Computed values

Formula, Case, Theory, Remark, Result
2H-phase MoTe2 (P63/mmc) with 2.08% Br-for-Te substitution (dopant concentration 5.4×10²⁰ cm⁻³), "bulk layered host, neutral dopants in periodic supercell geometry, lattice held at undoped r2SCAN+rVV10 values, site sym. m, w/o SOC", LAK on r2SCAN+rVV10 geometries, "not checked against measurements; another form is close in energy, and other methods may prefer it", energy of the conduction valley at K relative to the band edge in the undoped host 0.172 eV; Δ(E_K − E_CBM) of the conduction valley at K on doping -0.010 eV; energy separation of the K valence valley below the VBM in the pristine host 0.025 eV; doping-induced change in the depth of the K valence valley below the VBM -0.013 eV
2H-MoTe2 (P63/mmc) with Br on 6.25% of the Te sites (1.6×10²¹ cm⁻³), "bulk layered crystal, periodic array of neutral dopants, at the undoped r2SCAN+rVV10 lattice, site symmetry m, no spin-orbit coupling", HSE06 on r2SCAN+rVV10 geometries, "not checked against measurements; another form is close in energy, and other methods may prefer it", energy of the conduction valley at K relative to the band edge in the undoped host 0.175 eV; energy separation of the K valence valley below the VBM in the pristine host 0.054 eV; doping-induced change in the depth of the K valence valley below the VBM -0.027 eV